{"compound": "a-In–Ga–Zn–O with cation ratio In:Ga:Zn = 4:2:3", "system": "hydroxyl's O at interstitial H (charge +1)", "method": "LAK with a full core hole on r2SCAN geometries", "remark": "such values missed their lab check; a learned potential made the glass; some sites aren't minima in HSE06; some sites include a lasting rearrangement of the glass", "shift of the centroid of the O K-edge absorption (relative to the same atom without the defect, mean over 16 sites) [eV]": 1.00, "shift of the centroid of the O K-edge absorption (relative to the same atom without the defect, lowest of 16 sites) [eV]": 0.66, "shift of the centroid of the O K-edge absorption (relative to the same atom without the defect, highest of 16 sites) [eV]": 1.47, "scatter (1σ) of the shift of the centroid of the O K-edge absorption (over 16 sites) [eV]": 0.22, "shift of the centroid of the O K-edge absorption (relative to the same atom without the defect, mean over the 3 sites where it's bonded to 2 In and 1 Zn) [eV]": 1.16, "shift of the centroid of the O K-edge absorption (relative to the same atom without the defect, mean over the 6 sites where it's bonded to 1 In and 2 Zn) [eV]": 0.90}
{"compound": "InGaZnO4 (amorphous, low density, 4.75 g/cm³)", "system": "O atom (of those within 4 Å) whose 1s level changes most at an O vacancy (charge +2)", "method": "r2SCAN with a full core hole", "remark": "such values missed their lab check; a learned potential made the glass; some sites include a lasting rearrangement of the glass", "shift of the centroid of the O K-edge absorption (relative to the same atom without the defect, mean over 15 sites) [eV]": -0.07, "shift of the centroid of the O K-edge absorption (relative to the same atom without the defect, lowest of 15 sites) [eV]": -0.35, "shift of the centroid of the O K-edge absorption (relative to the same atom without the defect, highest of 15 sites) [eV]": 0.20, "scatter (1σ) of the shift of the centroid of the O K-edge absorption (over 15 sites) [eV]": 0.17}
{"compound": "amorphous In-Zn-O with In:Zn = 1:1", "system": "O atom (of those within 4 Å) whose 1s level changes most at an O vacancy (charge +2)", "method": "LAK with a full core hole on r2SCAN geometries", "remark": "such values missed their lab check; a learned potential made the glass; some sites aren't minima in HSE06; some sites include a lasting rearrangement of the glass", "shift of the centroid of the O K-edge absorption (relative to the same atom without the defect, mean over 16 sites) [eV]": -0.03, "shift of the centroid of the O K-edge absorption (relative to the same atom without the defect, lowest of 16 sites) [eV]": -0.54, "shift of the centroid of the O K-edge absorption (relative to the same atom without the defect, highest of 16 sites) [eV]": 0.35, "scatter (1σ) of the shift of the centroid of the O K-edge absorption (over 16 sites) [eV]": 0.21, "shift of the centroid of the O K-edge absorption (relative to the same atom without the defect, mean over the 6 sites where it's bonded to 2 In and 2 Zn) [eV]": -0.01, "shift of the centroid of the O K-edge absorption (relative to the same atom without the defect, mean over the 4 sites where it's bonded to 3 In and 1 Zn) [eV]": 0.01}